Simulation summary

According to DFT-PBEsol, Zn on Sn's site in rutile SnO2 [P42/mnm] (charge -2) has a distance from Zn to O (the 2 nearest O) of 2.08 Å, a stretching force constant between Zn and O (the 2 nearest O) of 2.2 eV/Å², a distance from Zn to O (the 3rd to 6th nearest O) of 2.11 Å and a stretching force constant between Zn and O (the 3rd to 6th nearest O) of 1.7 eV/Å².
At the DFT-PBEsol level, ZnInGaO4 [R3m] (ordered model) shows a distance from Zn to O (the nearest O) of 1.97 Å, a stretching force constant between Zn and O (the nearest O) of 5.4 eV/Å², a distance from Zn to O (the 2nd to 4th nearest O) of 2.00 Å, a stretching force constant between Zn and O (the 2nd to 4th nearest O) of 4.7 eV/Å², a distance from Zn to O (the 5th nearest O) of 2.52 Å and a stretching force constant between Zn and O (the 5th nearest O) of -0.7 eV/Å².
At the DFT-PBEsol level, Zn_i in rock-salt magnesium monoxide (charge +2) shows a distance from Zn to O (the 4 nearest O) of 1.88 Å, a stretching force constant between Zn and O (the 4 nearest O) of 12.0 eV/Å², a distance from Zn to Mg (the 4 nearest Mg) of 2.26 Å and a stretching force constant between Zn and Mg (the 4 nearest Mg) of 9.1 eV/Å².